Computed values

According to r2SCAN meta-GGA, SrCaSn6 in R-3m has a magnetic moment of 0.00 μB/atom.
At the r2SCAN meta-GGA level, ordered Zn2BeSn1.25Si1.75N6 in No. 1 shows a magnetic moment of 0.00 μB/atom.
According to the study of adsorption in HSE06+D4 (starting from r2SCAN's structures), the (0001) surface plane of NiO6TeTi in No. 149 (slab: large) has an OH adsorption energy (HSE06+D4) of 1.52 eV.
At the r2SCAN+rVV10 level, Nb8Se16Tl11 in No. 160 shows a ρ_calc of 8.18 g cm⁻³, a formation energy with respect to competing phases of 41 meV/atom, an E_coh of 4.28 eV atom⁻¹ and a Fermi-level density of states of 0.27 per eV per atom.
At the r2SCAN meta-GGA level, Pt3Sb in No. 221 shows an atomic volume of 16.7 A^3/atom.
At the r2SCAN meta-GGA level, the (001) surface of Eu2Te4O11 in C2/c (remark: may be polar) shows a surface energy γ of 0.61 J/m2.
At the r2SCAN meta-GGA level, the (001) surface of MgHfN2 in I41/amd shows a surface energy γ of 1.40 J/m2.
According to r2SCAN+rVV10, the (101) surface plane of BaSb2Zr in No. 122 (remark: perhaps lowered by a distortion) has a surface energy γ of 0.45 J/m2.
According to DD-r2SCANH with spin-orbit coupling, Cs2MgP2S6 in No. 14 has a computed band gap of 5.17 eV.
At the r2SCAN meta-GGA level, O25Ti12 in No. 12 shows an atomic volume of 11.6 A^3/atom.
At the r2SCANh level, N24P7SbZn16 in No. 6 shows a computed band gap with SOC of 3.41 eV, a ρ_calc of 5.57 g cm⁻³ and a formation energy with respect to competing phases of 24 meV/atom.
At the r2SCAN+D4 level, the (013) surface of LiTe in Pmmn shows a vacuum work function of 5.41 eV.
At the r2SCAN meta-GGA level, TiMnAl in P4122 shows a modulus of elasticity in shear of 87 GPa and an E-modulus of 202 GPa.
According to r2SCAN+rVV10, Mg19Sb13 in P2/m has a Wulff-averaged surface energy of 0.28 J/m2, a relative area of the most exposed facet family in the Wulff construction of 56 %, an equilibrium morphology sphericity of 0.76 and a formation energy of a 5 nm nanoparticle of -0.283 eV atom⁻¹.
At the r2SCAN meta-GGA level, the (001) surface plane of Ba2Hf2O14SSeSn2Sr6 in No. 5 shows a surface energy γ of 0.50 J/m2.
At the r2SCAN meta-GGA level, LiNb14O15 in Pmmm shows a modulus of elasticity in shear of 136 GPa and an E-modulus of 343 GPa.